First-principles data

| compound | system | theory | remark | result |
|---|---|---|---|---|
| adsorbate-free Rh (111) facet | Cl atom (in AlCl2; bonded to Al, and to Rh of the surface) of the adsorbed product of the step AlCl3 → AlCl2* + Cl*, adsorbed at an areal density of 1.01/nm² | PBEsol ΔSCF on r²SCAN+rVV10 geometries | not checked against measurements; the product may have lower forms | Cl 2p3/2 core-level shift (CLS) from Cl bound to Al in gas-phase AlCl3 after conversion to the vacuum scale by adding the adsorbate-free surface's work function -2.70 eV |
| hydroxylated α-Al2O3(0001) (15.3 bridging OH/nm²) | Cl atom (bonded to Si; one of 4 alike) of intact adsorbed Si2Cl6, adsorbed at an areal density of 0.73/nm² | PBEsol ΔSCF on r²SCAN+rVV10 geometries | not checked against measurements; partly dissociated, with a bond stretched by over 18%; a bond of the surface opens | Cl 2p3/2 XPS chemical shift referenced to the Cl atom bonded to Si in the free Si2Cl6 molecule -2.77 eV |
| hydroxylated m-HfO2(-111) slab with 2.3 singly coordinated and 2.3 bridge-bonded OH groups per nm² of surface | Cl atom (bonded to Si, and to Hf of the surface; one of 3 alike) of intact adsorbed Si2Cl6, adsorbed at an areal density of 0.76/nm² | HSE06 ΔSCF on r²SCAN+rVV10 geometries | not checked against measurements; partly dissociated, with a bond stretched by over 18%; at best metastable, as a reacted form is lower | Cl 2p3/2 XPS chemical shift referenced to the Cl atom bonded to Si in the free Si2Cl6 molecule -2.87 eV |
| adsorbate-free Ru (0001) facet | Cl atom (bonded to 3 Ru of the surface) of reacted BCl3 (split into BCl2 (on Ru) and Cl (on Ru)), adsorbed at an areal density of 0.99/nm² | RPBE ΔSCF on r²SCAN+rVV10 geometries | not checked against measurements; other products may be lower | Cl 2p3/2 core-level shift (CLS) from Cl bound to B in gas-phase BCl3 after conversion to the vacuum scale by adding the adsorbate-free surface's work function -3.04 eV |
| adsorbate-free Mo (110) facet | Cl atom (bonded to 3 Mo of the surface) of reacted SiMe3Cl (split into C3H9Si (on Mo) and Cl (on Mo)), adsorbed at an areal density of 0.89/nm² | r²SCAN ΔSCF on r²SCAN+rVV10 geometries | not checked against measurements; other products may be lower | core-level Cl 2p3/2 binding-energy shift (relative to Cl bonded to Si in gaseous SiMe3Cl, after adding the adsorbate-free surface's work function) -1.26 eV; initial-state part of the Cl 2p3/2 shift (relative to Cl bonded to Si in gaseous SiMe3Cl, after adding the adsorbate-free surface's work function) 1.97 eV; final-state (screening) part of the Cl 2p3/2 shift (relative to Cl bonded to Si in gaseous SiMe3Cl, after adding the adsorbate-free surface's work function) -3.23 eV |
| adsorbate-free Ir (111) facet | Cl atom (bonded to Ta, and to Ir of the surface; one of 4 alike) of intact adsorbed TaCl5, adsorbed at an areal density of 0.98/nm² | r²SCAN ΔSCF on r²SCAN+rVV10 geometries | not checked against measurements | core-level shift (CLS) of Cl 2p3/2, after addition of the surface's pre-adsorption work function, with respect to Cl bonded to Ta and 2.27 Å from its heavy neighbour in the free TaCl5 molecule -2.47 eV; initial-state part of the Cl 2p3/2 shift (relative to Cl bonded to Ta in gaseous TaCl5, 2.27 Å from its heavy neighbour, after adding the adsorbate-free surface's work function) 0.16 eV; final-state (screening) part of the Cl 2p3/2 shift (relative to Cl bonded to Ta in gaseous TaCl5, 2.27 Å from its heavy neighbour, after adding the adsorbate-free surface's work function) -2.63 eV |
| β-Si3N4(0001) (6.0 NH2/nm², 6.0 NH/nm²) | Cl atom (in Cl2Si; bonded to Si; one of 2 alike) of the adsorbed product of the step N-SiCl3* + H → N-SiCl2* + HCl (earlier: SiCl4 binds at N-H and loses Cl as HCl), adsorbed at an areal density of 0.67/nm² | r²SCAN ΔSCF on r²SCAN+rVV10 geometries | not checked against measurements; the product may have lower forms | Cl 2p3/2 XPS chemical shift referenced to the Cl atom bonded to Si in the free SiCl4 molecule -2.68 eV; initial-state contribution to the chlorine 2p3/2 chemical shift from chlorine bonded to silicon in SiCl4 vapour -1.41 eV; screening contribution to the Cl 2p3/2 binding energy shift with respect to Cl bound to Si in gaseous SiCl4 -1.27 eV |
| α-cristobalite SiO2(101) with 4.9 single silanols per nm² | Cl atom (in C2H6ClSi; bonded to Si; accepting 2 H bonds from O) of the adsorbed product of the step O-H* + SiMe3Cl → O-SiMe2Cl* + CH4, coverage 0.61 per nm² | HSE06 ΔSCF on r²SCAN+rVV10 geometries | not checked against measurements; the product may have lower forms | Cl 2p3/2 core-level shift vs. Si-bonded Cl in gaseous Me3SiCl 0.58 eV |